First-principles data

- pyrite FeS2 in Pa-3: DFT (PBE) computed VBM–CBM gap 0.27 eV
- MgSiN2 in P3m1, (11-20) surface, 4.7 Å film: HSE06@PBE computed VBM–CBM gap 2.77 eV; vs experiment: bulk MgSiN2 (Pna21): band gap = 5.6 eV (X-ray emission and absorption)
- InGaSe2 in R3m: PBE0@PBE computed VBM–CBM gap 1.56 eV
- MoCrW2O12 in Cm, no. 8, nanosheet, 2-layer: vdW-DF-C09 (remark: doubtful) computed VBM–CBM gap 0.48 eV
- Al2PAs in P-4m2, no. 115: DFT-LDA computed VBM–CBM gap 1.24 eV
- Sn3Bi2 in P-3m1: PW91 computed VBM–CBM gap 0.00 eV
- alpha-quartz GeO2 in P3221: DFT-LDA computed VBM–CBM gap 3.71 eV; vs experiment: band gap = 6.6 eV (hexagonal, quartz type)
- PbSiGe2 in Cm, no. 8: DFT (PBE) computed VBM–CBM gap 0.00 eV
- HfMgN2 in I-42d, no. 122, (110) facet, 6.9 Å thin film: HSE06@PBE computed VBM–CBM gap 2.23 eV
- cadmium germanium diphosphide chalcopyrite, (110) facet, 8.1 Å thin film: DFT (PBEsol) computed VBM–CBM gap 0.84 eV; vs experiment: bulk CdGeP2 (I-42d): band gap = 1.8 eV
- inverse spinel dicadmium stannate in Imma, no. 74: DFT (PBEsol) computed VBM–CBM gap 0.23 eV
- Si7C in R3, no. 146: DFT-LDA computed VBM–CBM gap 0.00 eV
- β-YPS in C2/m, no. 12, (110) facet, 5.4 Å thin film: DFT (PBE) computed VBM–CBM gap 3.68 eV
- Ti3NbSi4 in Pmmm, no. 47: AM05 computed VBM–CBM gap 0.00 eV
- Sc3Al2N5 in Immm, (010) surface, 4.4 Å film: r2SCAN meta-GGA computed VBM–CBM gap 1.65 eV
- WC-type NbN in P-6m2, (11-20) surface, 4.4 Å film: PW91 computed VBM–CBM gap 0.00 eV; vs experiment: bulk NbN (δ, cubic, Fm-3m): band gap = 0 eV (a metal, no gap)
- InGaAl2Sb4 in I-42m: DFT (PBE) computed VBM–CBM gap 0.43 eV
- TiHfGe2Te8 in Cm, no. 8: r2SCAN+rVV10 computed VBM–CBM gap 0.29 eV
- MnP-type platinum monosilicide: r2SCAN+SOC computed VBM–CBM gap 0.00 eV; vs experiment: band gap = 0 eV (B31, a metal, no gap)
- GST-124 in R3m, no. 160, nanosheet, 2-layer: r2SCAN+rVV10 (remark: doubtful: the gap is so narrow that the bands may be crossed or inverted) computed VBM–CBM gap 0.06 eV
- SnGe2SeTe2 in P3m1, (11-20) surface, 8.5 Å film: HSE06 hybrid DFT computed VBM–CBM gap 1.12 eV
- SnSi5C6 in P31m, no. 157: HSE06 hybrid DFT computed VBM–CBM gap 3.33 eV
- vacancy-ordered double perovskite caesium hexachloromolybdate(IV) in Fm-3m, no. 225: DFT (PBE) computed VBM–CBM gap 0.00 eV
- rhombohedral tetraaluminium tricarbide, (11-20) facet, 5.0 Å thin film: BLYP computed VBM–CBM gap 0.31 eV; vs experiment: bulk Al4C3 (R-3m): band gap = 2.0 eV (approximate value)
- Pb4S3Se in R-3m, (11-20) surface, 10.5 Å film: HSE03 computed VBM–CBM gap 0.33 eV
- GaIn5Se4S2 in Cm, no. 8, nanosheet, 2-layer: HSE06@PBE computed VBM–CBM gap 1.82 eV
- B1 common salt: PBE0@PBE computed VBM–CBM gap 7.28 eV; vs experiment: band gap = 8.6 eV (298 K)
- GeSc2SeTe2S in Imm2, no. 44: DFT (PBEsol) computed VBM–CBM gap 0.00 eV
- GaIn2ScN4 in R-3m, no. 166, (11-20) facet, 4.8 Å thin film: r2SCAN meta-GGA computed VBM–CBM gap 0.00 eV
- WCSe in Pmn21, no. 31, nanosheet, 2-layer: PBE+D3(BJ) computed VBM–CBM gap 0.00 eV
- hafnium(IV) oxide, (100) slab, thickness ≈ 9 Å: DFT (PBEsol) computed VBM–CBM gap 3.27 eV
- GeBi2S2Te2 in R3m, no. 160: rVV10 computed VBM–CBM gap 0.71 eV